the study of a defect (r2SCAN+rVV10, against HSE06's band edges, with one trapped carrier's self-interaction removed) predicts that the point defect $\mathrm{Na_{Ca}}$ in Ca$_{3}$Bi$_{2}$Cl$_{12}$ (calcium bismuth chloride) in No. 149 has an E$_{f}$(defect) at E$_{F}$ = (E$_{V}$ + E$_{C}$)/2 for the most favorable chemical potentials of -0.33 eV.